Computed values

Al4Au3Eu2Si2 [Cmmm] by DFT (r2SCAN) -> electrons per atom (filled shells, Al 3p) 2.2, band centre from the Fermi level (filled shells, Al 3p) -3.68 eV, electrons per atom (filled shells, Si 3p) 2.9, band centre from the Fermi level (filled shells, Si 3p) -3.15 eV